Simulation summary

Calculations on AgRh3 in Pm-3m with LDA yield an alloy formation energy referenced to the Fm-3m phases of rhodium and silver of 292.3 meV per atom.